DFT results

Ti2WSe3Te3, free-standing 2D crystal
functional: DFT (PBEsol)
remark: doubtful: the cell and its end members may not have kept one structure
mixing enthalpy ΔH_mix with respect to TiSeTe and WSeTe in the same 2D structure: 54.16 meV atom⁻¹